Simulation summary

- (001) AgPd4 surface (No. 71), 6.9 Å thick: HSE06 hybrid DFT (remark: doubtful: it includes the strain energy of another functional's geometry) surface energy σ 1.57 J/m2
- (100) Ca3Hf2N6Ta surface (No. 12), 13.9 Å thick: HSE06 hybrid DFT (remark: doubtful: it includes the strain energy of another functional's geometry) surface energy σ 1.08 J/m2
- TaW4Mo4 (I4/mmm), (100) surface, 14.2 Å film: EAM (force field) surface energy σ 2.55 J/m2
- (001) ullmannite-type BiIrSe surface, 12.6 Å thick: DFT (PBEsol) surface energy σ 1.06 J/m2
- (10-10) OZr3 surface (No. 167), 8.1 Å thick: vdW-DF-cx (remark: doubtful: it includes the strain energy of another functional's geometry) surface energy σ 2.27 J/m2
- TlCdSb (Pnma), (010) surface, 9.9 Å film: DFT (PBEsol) surface energy σ 0.39 J/m2
- (10-11) Cu6Zn surface (No. 148), 8.5 Å thick: HSE06 hybrid DFT (remark: doubtful: it includes the strain energy of another functional's geometry) surface energy σ 1.58 J/m2
- (110) PbSSnTe surface (No. 11), 11.0 Å thick: r2SCAN meta-GGA surface energy σ 0.18 J/m2